Simulation summary

| crystal | symmetry | system | functional | remark | result | lab value |
|---|---|---|---|---|---|---|
| BaS | I4/mmm | under +1% of biaxial strain in the (001) plane | MS2 | doubtful | theoretical maximum gap around the Fermi energy 2.463 eV; theoretical energy gap between occupied and unoccupied states 2.463 eV | unstrained BaS (rock salt, Fm-3m): band gap 3.8 eV (indirect) |
| willemite-II Si3N4 | - | In substituting for Si, on 1 of 12 sublattice sites | PBE0 | - | theoretical maximum gap around the Fermi energy 4.793 eV; theoretical energy gap between occupied and unoccupied states 0.000 eV; cell spin magnetic moment 0.997 μB; maximum spin magnetic moment on a single atom 0.096 μB | undoped Si3N4 (amorphous): band gap 5.0 eV (298 K) |